Computed values

- β-Si3N4 (P6_3/m, No. 176), substitutional iron impurity at the silicon site (FeSi): r2SCAN, against HSE06's band edges defect's donor level, below the conduction-band bottom 5.28 eV, defect's acceptor level, above the valence-band top 1.24 eV, defect's deepest level, from the nearer band edge 1.74 eV, peak of the defect's emission 3.46 eV, defect's classical barrier to capture 5.31 eV